Calculated properties

An O atom (bonded to 1 Ga and 3 Zn; 2.60 Å from the defect) at an O vacancy with one H 2.9 Å away (charge -1; as H on metal; the missing O was bonded to 1 In, 1 Ga and 2 Zn; the metals nearest to the vacant site are Ga at 1.7 Å, In at 1.9 Å, Zn at 2.2 Å, Zn at 2.3 Å and In at 3.6 Å) in amorphous In-Ga-Zn oxide (In:Ga:Zn = 3:2:1) was studied in HSE06 on r2SCAN geometries (remark: such values missed their lab check; a learned potential made the glass; it may ionize in a larger cell; metals trap two of the electrons, and in HSE06 such forms are almost never as stable as charge +1; the sign means little, as η is near 1), where its nuclear quadrupole coupling constant C_Q of ¹⁷O equals -2.47 MHz.
Within PBEsol, the band of the antisymmetric Mo-F stretch of F bonded to Mo and Rh (the lower in wavenumber of 2 such; one mode per cell) at the reacting site after the step MoF6 → MoF5* + F* on bare Rh(111) (1.0 nm² cell) (remark: the product may have lower forms) is found to have an average length of the stretching bonds of 2.020 Å.
Within r2SCAN + T-matrix and Boltzmann transport, a substitutional Te atom in germanium (q = +1, S = 1/2, n_def = 1 × 10²⁰ cm⁻³, no scattering by free electrons or holes) (remark: this method missed its lab check on dopants that give free carriers; leaves out scattering by the defect's spin or reorientation; sensitive to a small gap between the defect's levels) is found to have a phonon heat conductivity at a temperature of 200 K of 53.0 W m⁻¹ K⁻¹, a phonon heat conductivity at a temperature of 400 K of 29.7 W m⁻¹ K⁻¹ and a phonon heat conductivity at a temperature of 600 K of 20.8 W m⁻¹ K⁻¹.
A freestanding 0.68-nm-thick (112)-oriented thin film of tetragonal niobium monoarsenide in I41md ([11-1] transport at 300 K, asymmetrically terminated film of 6 atomic planes, Nb-terminated top side decorated with ordered Cl adatoms at an areal density of 3.2 nm⁻²) was studied in RPBE on rescaled r2SCAN geometries (remark: not checked against measurements; functionals differ widely on its moments; very sensitive to the Fermi level; for the clean film: very sensitive to the Fermi level), where its ballistic conductance ratio G/G_clean (same crystallographic direction) equals 0.839.
Within ωB97M-V//r2SCAN+rVV10, the ligand transfer F* + SiHCl(CH3)2 → H* + SiFCl(CH3)2, which hands H to a top In atom (originally bonded to 3 O and 3 F) on fluorine-terminated bixbyite-type In2O3(111) with a F surface density of 3.4 nm⁻² (periodic surface cell, 1.78 nm² in area) (remark: not checked against measurements; the reagent may bind far more strongly at the surface's O) is found to have an E_ads of the reactant prior to reaction (more negative = stronger binding) of -0.53 eV.
Within RPBE on rescaled r2SCAN geometries, a freestanding 1.12-nm-thick (101)-oriented thin film of tetragonal dimolybdenum nitride in I41/amd (18 atomic layers thick, Mo outermost and Mo/N second on each side, 0.94 Å apart before relaxation, current in the [010] direction at 300 K) (remark: not checked against measurements) is found to have a G_ball/W of 6.14 G₀/nm, a ballistic Landauer conductance per cross-sectional area G/A of 0.420 ×10¹⁵ S/m², a ballistic conductance per unit area relative to bulk of 0.455 and a σ/σ_bulk (same constant τ) of 0.273.
K at an interstitial site in B3 aluminium phosphide was studied in DD-RSH-CAM + a hydrogenic model with r2SCAN's band mass (remark: a lower state may be missing; this method missed its lab check), where its donor level (+1/0) above Ev equals 2.44 eV and its donor ionization energy (+1/0) equals 0.05 eV.
Within ωB97M(2) with measured sublimation enthalpies, the reaction Ru(dmpd)2(g) + 3 HCHO(g) → Ru(s) + 2 CH3CCH(g) + 4 C2H2(g) + 3 CO(g) + 6 H2(g) (dmpd: 2,4-dimethylpentadienyl) (remark: the same calculation in ωB97M-V missed its lab check) is found to have a ΔH_rxn(298 K) of 12.60 eV.
A pair made of Li substituting for Zn and a Zn vacancy in zinc(II) selenide (in the q = -1 charge state) was studied in r2SCAN, where its Bader charge on a single Se atom at 1.7 Å from the defect centre equals -0.44 e, its q_Bader(Se) averaged over 2 atoms 3.0 Å from the defect center equals -0.76 e, its q_Bader(Se) averaged over 2 atoms 3.2 Å from the defect center equals -0.92 e, its q_Bader(Zn) averaged over 2 atoms 3.4 Å from the defect center equals 0.79 e, its Bader charge on a single Se atom at 3.5 Å from the defect centre equals -0.38 e and its Bader charge on a single Se atom at 4.2 Å from the defect centre equals -0.91 e.
a single Ti adatom supported on a MoTe2 monolayer sheet was studied in r2SCAN+rVV10 (remark: this method missed its lab check on barriers), where its activation energy for adatom hopping along the easiest direction equals 0.381 eV.
Within r2SCAN with semicore states, an O atom (bonded to 3 Ga at 1.85 to 1.95 Å) (the highest in coupling of 4 such) in amorphous Ga2O3 (defect-free, quenched sample 7) (remark: such values missed their lab check; a learned potential made the glass) is found to have a nuclear quadrupole coupling constant C_Q of ¹⁷O of 5.88 MHz.
Within rev-vdW-DF2, adsorbed CH3 on Si-terminated NbSi2(10-12) carrying 16.9 pre-adsorbed Nb per nm² (slab area 1.53 × 10⁻¹⁴ cm² per cell) (remark: the surface itself rearranges; the layer rearranges into a lower form than its reference; an adsorbed state may be short-lived; the layer is metastable) is found to have a net adsorbate charge (Bader partitioning of the electron density) of -0.63 e, an adsorption-induced work function change of -0.09 eV and an ω_max of the adsorbate (harmonic) of 2964 cm⁻¹.